Task: estimate the rev-vdW-DF2 result for a (100) film of AgIn (about 7 Å thick (on the ordered crystal's own axes)).
Answer: electronic density of states near the Fermi level (within about 0.2 eV) 0.493 states/eV per atom

Task: estimate the PBE result for the (111) surface of L12 PtFe3 (Pm-3m) (4.3 Å film).
Answer: electronic density of states near the Fermi level (within about 0.2 eV) 1.268 states/eV per atom, electron spin polarization in an energy window around EF -62.74 % and largest on-site spin moment 2.899 Bohr magnetons

Q: What does PBEsol give for the (11-20) surface of rhombohedral PTaC2 (R3m) (9.1 Å slab) (remark: doubtful: the cells may differ in a second way, such as a distortion that only some of them made, so their differences needn't come from the stated change)?
A: The electronic density of states near the Fermi level (within about 0.2 eV) is 0.433 states/eV per atom.

Q: What does LDA give for a (100) surface slab of LiAl3 (approximately 10 Å thick)?
A: The electronic density of states near the Fermi level (within about 0.2 eV) is 0.391 states/eV per atom.

Task: estimate the PBEsol result for the (11-20) surface of rhombohedral Hf2Zr2CN3 (R3m) (4.8 Å slab).
Answer: electronic density of states near the Fermi level (within about 0.2 eV) 0.549 states/eV per atom

Q: What does r2SCAN give for the (010) surface of MnP-type PdSi (3.5 Å slab)?
A: The electronic density of states near the Fermi level (within about 0.2 eV) is 0.471 states/eV per atom.

Q: What does optB88-vdW give for the (001) surface of tetragonal TiNbN2 (I4_1/amd) (10.7 Å slab)?
A: The electronic density of states near the Fermi level (within about 0.2 eV) is 0.461 states/eV per atom.

Task: estimate the rSCAN result for a nanosheet of trigonal HfSbCl (P3m1) (3-layer).
Answer: electronic density of states near the Fermi level (within about 0.2 eV) 0.532 states/eV per atom

Task: estimate the PBE result for a (100) surface slab of NiGe (approximately 8 Å thick).
Answer: electronic density of states near the Fermi level (within about 0.2 eV) 0.559 states/eV per atom

Task: estimate the r2SCAN+rVV10 result for the (10-10) surface of trigonal Hf2ZrCN2 (P-3m1) (5.6 Å slab).
Answer: electronic density of states near the Fermi level (within about 0.2 eV) 0.422 states/eV per atom

Task: estimate the r2SCAN result for a (10-10) surface slab of TaN (approximately 8 Å thick).
Answer: electronic density of states near the Fermi level (within about 0.2 eV) 0.347 states/eV per atom

Task: estimate the PBE result for the (100) surface of tetragonal AuIn2 (P4/nmm) (7.1 Å slab).
Answer: electronic density of states near the Fermi level (within about 0.2 eV) 0.437 states/eV per atom